PBEsol+D3 predicts that InGa2P2Sb [Cm] has an electron band mass of 0.04 mₑ. DFT-r2SCAN gives cubic Ag3BiSe4 [P-43m] a DOS within ~0.4 eV of E_F of 0.602 states/eV per atom. DFT-r2SCAN predicts that N substituting for O (site 4 of 4) in NaFeSO4F [P-1] (1 in 16) has a substitution energy E_sub of 3.2 eV. DFT-PBEsol gives orthorhombic GeLa3S2 [Immm] an atomic volume of 26 Å³ per atom. DFT-r2SCAN predicts that the (010) surface of Fe4Pd3Ni [C2/m] (6.8 Å film) has a DOS within ~0.2 eV of E_F of 0.790 states/eV per atom and a maximum spin magnetic moment on a single atom of 3.351 μB. r2SCAN+rVV10 predicts that a neutral helium interstitial in cubic AlFe2Ge [Pm-3m] (32-atom cell, chemical potentials of the pure elements) (remark: doubtful: it includes the strain energy of another functional's geometry) has a defect formation enthalpy ΔH_f of 4.6 eV. DFT-HSE06 gives a neutral Bi-on-Cd antisite in Cd2BiAsO6 [Cmc21] (40-atom cell, from the pure elements) (remark: doubtful: it includes the strain energy of another functional's geometry) a defect formation enthalpy ΔH_f of 2.2 eV. DFT-r2SCAN predicts that gallium replacing zinc in monoclinic La6Ru2Zn [C2/m] (1 in every 4 substituted) has a DOS within ~0.4 eV of E_F of 0.948 states/eV per atom.